DFT results

harmonic transition-state theory on RPBE//rev-vdW-DF2 run on Al(CH3)2Br(ads) → Al(CH3)2(ads) + Br(ads) on the Mo(110) surface (remark: an earlier saddle may be higher; a reactant or product has no intact minimum) finished: log10 of the backward rate constant in s⁻¹ (300 °C, per site at unit coverages) = 9.8